Calculated properties

Crystal  Symmetry  System  Functional  Result
V3Ru  Pm-3n, #223  -  r2SCAN meta-GGA  density ρ 7.902 g/cc; mean NN distance 2.442 Å; lattice constant a 4.743 Å; ⟨d⟩ from the Ru site to its 12 NNs 2.651 Å
Ca3Zn  Pm-3m  on the lattice of Ca3Mg  r2SCAN meta-GGA  theoretical E_g 0.00 eV